Within DFT-PBE, Au2HgPb (P-6m2) (pressurized to 0.5 GPa) is found to have a density of states within about 0.4 eV of the Fermi energy of 0.356 states/eV per atom.